α-cristobalite SiO₂(101) with 4.9 single Si-OH groups per nm², reaction Ni(CO)4 → Ni(CO)3* + CO (neutral ligand's displacement), 1.63 nm² surface cell
functional: RPBE//r2SCAN+rVV10
remark: not checked against measurements
adsorption energy before reaction (negative if bound): 0.26 eV
reaction energy (from the separated reactants to the separated products): 1.15 eV
reaction energy (from the separated reactants to the separated products, at the best site found): 1.15 eV
reaction energy (from the separated reactants to the adsorbed products, before desorption): 1.37 eV
desorption energy of the gaseous product: -0.22 eV

Si(110), with one H on each top Si atom, etch step (*Si)(*SiH)2Si(OCH3) + H2O(g) → (*Si)(*SiH)Si(OCH3)(OH) + *SiH2 (H2O breaking the Si-Si chain bond), 1.25 nm² cell
functional: HSE06-D3(BJ)//r2SCAN+rVV10 with a ωB97M-V cluster correction
remark: not checked against measurements
adsorption energy before reaction (negative if bound): -0.18 eV
reaction energy (from the separated reactants to the product): 0.24 eV

Ge(110), with one F on each top Ge atom, etch step (*Ge)(*GeF)2GeF + HCl(g) → (*Ge)(*GeF)GeClF + *GeHF (HCl breaking the Ge-Ge chain bond), 1.36 nm² cell
functional: r2SCAN+rVV10
remark: not checked against measurements
adsorption energy before reaction (negative if bound): -0.35 eV
reaction energy (from the separated reactants to the product): 0.32 eV

β-Si3N4(0001) with 6.0 NH2 and 6.0 NH per nm², reaction Al-N-H* + Si2Cl6 → Al-N-Si(SiCl3)Cl2* + HCl (next cycle's ligand exchange; following N-H* + AlMe3 → N-AlMe2* + CH4 and then N-AlMe2* + NH3 → N-AlMe(NH2)* + CH4 and then N-AlMe(NH2)* + NH3 → N-Al(NH2)2* + CH4; the grafted Al is bonded to one N and two NH2 of the surface; SiCl3 = trichlorosilyl), 1.50 nm² cell
functional: RPBE//r2SCAN+rVV10
remark: not checked against measurements
adsorption energy before reaction (negative if bound): -0.41 eV
reaction energy (from the separated reactants to the separated products): 0.10 eV
reaction energy (from the separated reactants to the separated products, at the best site found): 0.03 eV
reaction energy (from the separated reactants to the adsorbed products, before desorption): -0.15 eV
desorption energy of the gaseous product: 0.25 eV

fluorinated (0001)-oriented alpha-phase Al₂O₃, fluorine areal density 15.3×10¹⁴ cm⁻², ligand transfer F* + AlCl(CH3)2 → CH3* + AlFCl(CH3), which hands CH3 to a top Al atom (originally bonded to 3 O and 3 F; already with 2 CH3 in place of as many F), 1.37 nm² surface cell
functional: r2SCAN+rVV10
remark: not checked against measurements
adsorption energy before reaction (negative if bound): -0.46 eV